Computed values

rhombohedral In5AsAlP7 in R3m (-2% (0001) biaxial strain) was studied in r2SCAN, where its a equals 4.108 angstrom, its lattice parameter c equals 68.38 angstrom, its mass per unit volume equals 4.450 g/cm³, its average distance from each atom to its closest neighbor equals 2.463 angstrom, its shortest As–neighbor distance in the first coordination shell equals 2.326 angstrom and its distance from As to its farthest first-shell neighbor equals 2.382 angstrom.

Within HSE06, Ga4B3As7 in R3m (+1% biaxial strain in the (0001) plane) is found to have an a of 3.775 angstrom, a lattice parameter c of 64.87 angstrom, a mass per unit volume of 5.202 g/cm³, an average distance from each atom to its closest neighbor of 2.219 angstrom, a shortest As–neighbor distance in the first coordination shell of 2.067 angstrom and a distance from As to its farthest first-shell neighbor of 2.448 angstrom.

Within r2SCAN+D3(BJ), trigonal Ti3STe5 in P3m1 is found to have an a of 3.699 angstrom, a lattice parameter c of 19.64 angstrom, a mass per unit volume of 5.807 g/cm³, an average distance from each atom to its closest neighbor of 2.686 angstrom, a shortest Te–neighbor distance in the first coordination shell of 2.749 angstrom and a distance from Te to its farthest first-shell neighbor of 2.807 angstrom.

orthorhombic ordered MnGa0.25Al0.75 in Pmmm (ferromagnetic) was studied in r2SCAN, where its a equals 3.683 angstrom, its lattice constant b equals 3.817 angstrom, its lattice parameter c equals 7.645 angstrom, its mass per unit volume equals 5.723 g/cm³ and its average distance from each atom to its closest neighbor equals 2.650 angstrom.

Within HSE06+D3, triclinic C10H14MgN4O8 in P-1 (external pressure of 3 GPa) is found to have an a of 5.019 angstrom, a lattice constant b of 6.757 angstrom, a lattice parameter c of 9.465 angstrom, a mass per unit volume of 1.871 g/cm³, an average distance from each atom to its closest neighbor of 1.139 angstrom and a shortest N–neighbor distance in the first coordination shell of 1.308 angstrom.

orthorhombic ordered Mo0.5W0.5Cr2 in Pmma was studied in PBEsol, where its a equals 4.757 angstrom, its lattice constant b equals 4.757 angstrom, its lattice parameter c equals 6.735 angstrom, its mass per unit volume equals 10.63 g/cm³ and its average distance from each atom to its closest neighbor equals 2.513 angstrom.

tetragonal FeLaSi3 in I4mm was studied in r2SCAN, where its a equals 4.165 angstrom, its lattice parameter c equals 9.760 angstrom, its mass per unit volume equals 5.473 g/cm³, its average distance from each atom to its closest neighbor equals 2.421 angstrom, its shortest Fe–neighbor distance in the first coordination shell equals 2.252 angstrom and its distance from Fe to its farthest first-shell neighbor equals 2.288 angstrom.

orthorhombic Pd6FeMg in Fmm2 was studied in r2SCAN, where its a equals 5.548 angstrom, its lattice constant b equals 5.551 angstrom, its lattice parameter c equals 15.42 angstrom, its mass per unit volume equals 10.05 g/cm³ and its average distance from each atom to its closest neighbor equals 2.719 angstrom.